Computed values

Compound; Space group; Functional; Remark; Result
Sb2OSe2; Cmc2_1; DFT-r2SCAN; -; "first-order pressure coefficient of the electronic gap -30.4 meV/GPa; computed band-gap deformation potential dE_g/d ln V 1.20 eV; computed rate of change of the minimum vertical gap with the natural logarithm of volume 0.17 eV; bulk modulus −V(∂P/∂V) 39.4 GPa"
Mg2HfVO6; P1; r²SCAN+U; -; "first-order pressure coefficient of the electronic gap -6.6 meV/GPa; computed band-gap deformation potential dE_g/d ln V 1.18 eV; computed rate of change of the minimum vertical gap with the natural logarithm of volume 1.13 eV; normalized volume derivative of the magnetic moment, (V/M)(dM/dV) 0.37; bulk modulus −V(∂P/∂V) 180 GPa"
SrZnTi2O6; C2/c; DFT-r2SCAN; -; "first-order pressure coefficient of the electronic gap 4.8 meV/GPa; computed band-gap deformation potential dE_g/d ln V -0.43 eV; computed rate of change of the minimum vertical gap with the natural logarithm of volume -0.24 eV; bulk modulus −V(∂P/∂V) 90.0 GPa"
Ce2ZrSe5; Pnma; DFT-r2SCAN; -; "first-order pressure coefficient of the electronic gap -42.6 meV/GPa; computed band-gap deformation potential dE_g/d ln V 2.74 eV; computed rate of change of the minimum vertical gap with the natural logarithm of volume 2.74 eV; normalized volume derivative of the magnetic moment, (V/M)(dM/dV) 0.12; bulk modulus −V(∂P/∂V) 64.3 GPa"
Cs2As3; Fmmm; r²SCAN+rVV10; -; "first-order pressure coefficient of the electronic gap -5.3 meV/GPa; computed band-gap deformation potential dE_g/d ln V 0.08 eV; computed rate of change of the minimum vertical gap with the natural logarithm of volume 0.07 eV; bulk modulus −V(∂P/∂V) 14.5 GPa"
C12H24B2F8Na5NdO21; R32; r²SCAN+rVV10; 4f levels left out; "first-order pressure coefficient of the electronic gap -32.9 meV/GPa; computed band-gap deformation potential dE_g/d ln V 0.68 eV; computed rate of change of the minimum vertical gap with the natural logarithm of volume 0.69 eV; bulk modulus −V(∂P/∂V) 20.8 GPa"
NaMg3(HAsO4)2(AsO4); C2/c; DFT-r2SCAN; -; "first-order pressure coefficient of the electronic gap 51.2 meV/GPa; computed band-gap deformation potential dE_g/d ln V -5.03 eV; computed rate of change of the minimum vertical gap with the natural logarithm of volume -5.37 eV; bulk modulus −V(∂P/∂V) 98.2 GPa"
NaCu(IO3)3; P-1; DFT-r2SCAN; -; "first-order pressure coefficient of the electronic gap -26.2 meV/GPa; computed band-gap deformation potential dE_g/d ln V 0.72 eV; computed rate of change of the minimum vertical gap with the natural logarithm of volume 0.16 eV; normalized volume derivative of the magnetic moment, (V/M)(dM/dV) -0.02; bulk modulus −V(∂P/∂V) 27.5 GPa"
BiCuTe2; Pnma; r²SCAN+rVV10; -; "first-order pressure coefficient of the electronic gap -25.3 meV/GPa; computed band-gap deformation potential dE_g/d ln V 1.04 eV; computed rate of change of the minimum vertical gap with the natural logarithm of volume -0.27 eV; bulk modulus −V(∂P/∂V) 41.3 GPa"
LaAl2B28; P1; DFT-r2SCAN; -; "first-order pressure coefficient of the electronic gap -12.8 meV/GPa; computed band-gap deformation potential dE_g/d ln V 2.49 eV; bulk modulus −V(∂P/∂V) 194 GPa"
Sr2PdTiO6; P2_1/c; DFT-r2SCAN; -; "first-order pressure coefficient of the electronic gap 17.2 meV/GPa; computed band-gap deformation potential dE_g/d ln V -3.09 eV; computed rate of change of the minimum vertical gap with the natural logarithm of volume -3.06 eV; bulk modulus −V(∂P/∂V) 179 GPa"
Ta2W2O11; R-3m; r²SCAN+rVV10; -; "first-order pressure coefficient of the electronic gap 20.6 meV/GPa; computed band-gap deformation potential dE_g/d ln V -0.87 eV; computed rate of change of the minimum vertical gap with the natural logarithm of volume -0.95 eV; bulk modulus −V(∂P/∂V) 42.4 GPa"